Crystal; Space group; Method; Result
FePt2Ni; Cmmm; PBEsol; "electronic density of states near the Fermi level (within about 0.4 eV) 0.962 states/eV per atom; spin polarization ratio near the Fermi energy -50.59 %; largest atomic spin magnetic moment 3.177 Bohr magnetons"
RhTa; P4/mmm; LDA; electronic density of states near the Fermi level (within about 0.4 eV) 0.790 states/eV per atom